Calculated properties

aluminum nitride (AlN), Y substitutional on Al paired with a Be substitutional on Al, charge 0, spin 1/2, about C1 symmetry, nucleus: Al with 4 N at 1.88 to 1.90 Å, 4.37 Å from the atom with the most spin by PBEsol on HSE06 geometries -> e²qQ/h of ²⁷Al -1.55 MHz, N↑ − N↓ in the atom's Voronoi cell 0.016 electrons
HfZrO4 [Pc], Al on Zr's site next to W on Hf's site, polar orthorhombic phase, Hf and Zr in alternate (001) planes, charge -1, spin 1, about C1 symmetry, nucleus: Al with 6 O at 1.89 to 2.08 Å, part of the defect, 3.19 Å from the atom with the most spin by PBEsol on HSE06 geometries -> e²qQ/h of ²⁷Al 2.51 MHz, N↑ − N↓ in the atom's Voronoi cell 0.006 electrons
α-alumina [R3̄c], Zn substitutional on Al paired with a C substitutional on O, charge -1, spin 1, about C1 symmetry, nucleus: Al with 5 O at 1.86 to 1.99 Å and 1 C at 1.94 Å, 1.94 Å from the atom with the most spin by r²SCAN on HSE06 geometries -> e²qQ/h of ²⁷Al -9.28 MHz, N↑ − N↓ in the atom's Voronoi cell 0.048 electrons